7 atomic planes of B1 TaN(111), Ta-terminated, between CsCl-type NiAl(110) electrodes, bottom/middle/top, surface cell ratio 8:11:8, ε_max = 2.4%, in-plane rotation of close-packed rows between adjacent crystals 8° (lower interface), 8° (upper interface) / DFT-r2SCAN (remark: an idealized interface) / net Bader charge on the lower NiAl per unit interface area: -1.6 e/nm² / electrons lost per unit area by the TaN (Bader analysis, negative if gained): 3.1 e/nm² / net charge per unit area of the upper NiAl from Bader analysis: -1.6 e/nm²
CsCl-type NiAl(110) / 4 atomic planes of bcc Ta(110) / CsCl-type NiAl(110) junction, listed from the bottom up, matched at 4:6:4 surface cells, each crystal's close-packed rows turned from the last one's by 16° then 16° / DFT-r2SCAN (remark: an idealized interface) / net Bader charge on the lower NiAl per unit interface area: -2.1 e/nm² / Bader net charge per nm² of interface, Ta: 4.3 e/nm² / net charge per unit area of the upper NiAl from Bader analysis: -2.1 e/nm²
CsCl-type NiAl(110) / 4 atomic planes of Mo2N (fcc metal with ordered N in half of its octahedral holes)(001) / CsCl-type NiAl(110) junction, bottom/middle/top, surface cell ratio 3:2:3, ε_max = 3.2%, in-plane rotation of close-packed rows between adjacent crystals 11° (lower interface), 11° (upper interface) / DFT-r2SCAN (remark: an idealized interface) / net Bader charge on the lower NiAl per unit interface area: 1.2 e/nm² / electrons lost per unit area by the Mo2N (Bader analysis, negative if gained): -2.5 e/nm² / net charge per unit area of the upper NiAl from Bader analysis: 1.2 e/nm²
CsCl-type NiAl(110) / one sheet of graphene / CsCl-type NiAl(110) junction, listed from the bottom up, matched at 8:18:8 surface cells, strained by up to 1.4%, close-packed rows parallel, taking the sheet's zigzag rows / r2SCAN+rVV10 (remark: an idealized interface; a lower structure may exist) / net Bader charge on the lower NiAl per unit interface area: 0.2 e/nm² / net Bader charge per area of the graphene: -0.3 e/nm² / net charge per unit area of the upper NiAl from Bader analysis: 0.2 e/nm²